[GGA-PBE] C2Fe3 (#139), +1% (001) biaxial strain: relative change in the (001) interplanar spacing = -0.540 %
[GGA-PBEsol] HfZrO4 (hafnium zirconate) (#115), +0.5% (001) biaxial strain: relative change in the (001) interplanar spacing = -0.204 %
[GGA-PBEsol] Cu2GaInSe4 (#82), +1.2% (001) biaxial strain: relative change in the (001) interplanar spacing = -1.538 %
[PBE+D3(BJ)] Br4CdHg (#115), -1% (001) biaxial strain: relative change in the (001) interplanar spacing = 1.604 %